Computed values

## CaMg<sub>5</sub>Bi<sub>4</sub> (P-3m1)
r2SCAN and r2SCAN+rVV10 results
wavenumber of the highest-lying longitudinal polar phonon: 245 cm⁻¹

## SrCaMn(PO<sub>4</sub>)<sub>2</sub> (P-1)
r2SCAN+U and HSE06 results
wavenumber of the highest-lying longitudinal polar phonon: 1158 cm⁻¹

## CoTiF<sub>6</sub> (R-3)
r2SCAN+U and HSE06 results
wavenumber of the highest-lying longitudinal polar phonon: 720 cm⁻¹

## LiCuO (I4/mmm)
r2SCAN meta-GGA results
wavenumber of the highest-lying longitudinal polar phonon: 654 cm⁻¹

## Cs3ZnCl5 (I4/mcm)
r2SCAN and r2SCAN+rVV10 results
wavenumber of the highest-lying longitudinal polar phonon: 310 cm⁻¹

## BaFe<sub>2</sub>(P<sub>2</sub>O<sub>7</sub>)F<sub>2</sub> (Pmmn)
r2SCAN+U and HSE06 results
wavenumber of the highest-lying longitudinal polar phonon: 1209 cm⁻¹

## MgHfV2O6 (P1)
r2SCAN+U and HSE06 results
wavenumber of the highest-lying longitudinal polar phonon: 764 cm⁻¹

## WO(PO4) (P212121)
r2SCAN+U and HSE06 results
wavenumber of the highest-lying longitudinal polar phonon: 1242 cm⁻¹

## U(PO<sub>4</sub>)Cl (Cmcm)
r2SCAN+U and HSE06 results
wavenumber of the highest-lying longitudinal polar phonon: 1215 cm⁻¹

## Ag<sub>2</sub>ScInS<sub>4</sub> (I-4)
r2SCAN meta-GGA results
wavenumber of the highest-lying longitudinal polar phonon: 392 cm⁻¹

## CsAs<sub>4</sub>F<sub>13</sub> (I-4)
r2SCAN meta-GGA results
wavenumber of the highest-lying longitudinal polar phonon: 688 cm⁻¹

## Cr2(SO4)3 (R-3)
r2SCAN+U and HSE06 results
wavenumber of the highest-lying longitudinal polar phonon: 1297 cm⁻¹